{"compound": "unsupported 6-cation-layer Hf₀.₅Zr₀.₅O₂ (110) slab cleaved from the tetragonal P42/nmc phase", "system": "indexed on a 3.6 × 3.6 × 5.2 Å cell, Hf and Zr in alternate planes, at +1.5% biaxial strain, bare, held to its symmetry", "method": "r2SCAN+rVV10", "remark": "not checked against measurements; keeps its phase only while its symmetry is held", "effective coordination number in cation layer 1 from the surface, averaged over both faces": 5.0, "effective coordination number in cation layer 2 from the surface, averaged over both faces": 6.0, "effective coordination number in cation layer 3 from the surface, averaged over both faces": 6.3}